Computed values

Crystal  Space group  Case  Method  Remark  Energy of formation [eV]
In<sub>2</sub>AlP<sub>3</sub>  P2<sub>1</sub>  neutral P vacancy (V<sub>P</sub>) (next to 3 Al and 1 In), pure-element reservoirs, 24-atom supercell  DFT-PBEsol  -  3.43
SrCdSbBr  R-3m  neutral Cd self-interstitial (Cd<sub>i</sub>), pure-element reservoirs, 32-atom supercell  HSE06+D3(BJ)  doubtful: it includes the strain energy of another functional's geometry  1.64
Ba<sub>2</sub>Al  I4/mmm  neutral Ba self-interstitial (Ba<sub>i</sub>), 27-atom supercell, Al-rich conditions  DFT-PBEsol  -  1.33
Ba<sub>4</sub>Se<sub>2</sub>IBr  P2/m  neutral H interstitial defect (H<sub>i</sub>), pure-element reservoirs, 32-atom supercell  DFT-r2SCAN  -  -0.61
SrIrCuO<sub>5</sub>  C2/c  neutral Ir vacancy (V<sub>Ir</sub>), pure-element reservoirs, 32-atom supercell  DFT-r2SCAN  doubtful: the cell, or its vacuum, may be too small for this result  5.96
MoCrC  P3m1  neutral Cr vacancy (V<sub>Cr</sub>), pure-element reservoirs, 27-atom supercell  DFT-PBEsol  -  2.88
SrZnC<sub>2</sub>N<sub>4</sub>  P2<sub>1</sub>/m  neutral C on the Zn site (C<sub>Zn</sub>), pure-element reservoirs, 32-atom supercell  DFT-HSE06  doubtful: it includes the strain energy of another functional's geometry  3.44
TlCrOsO6  P312  neutral Cr interstitial, 27-atom cell, from the pure elements  DFT-HSE06  doubtful: it includes the strain energy of another functional's geometry  -5.91
FrY2F7  Cmmm  neutral F vacancy (site 1 of 3), 30-atom cell, from the pure elements  DFT-r2SCAN  -  6.82
GaAl<sub>7</sub>P<sub>4</sub>As<sub>4</sub>  P1  neutral P vacancy (V<sub>P</sub>) (site 4 of 4), pure-element reservoirs, 32-atom supercell  DFT-HSE06  doubtful: it includes the strain energy of another functional's geometry  4.15
MgZr<sub>3</sub>N  Cmcm  neutral Zr on the Mg site (Zr<sub>Mg</sub>), pure-element reservoirs, 30-atom supercell  DFT-r2SCAN  -  0.24
BaCuP<sub>2</sub>O<sub>7</sub>  P-1  neutral O vacancy (V<sub>O</sub>) (site 2 of 7), pure-element reservoirs, 44-atom supercell  DFT-r2SCAN  -  4.57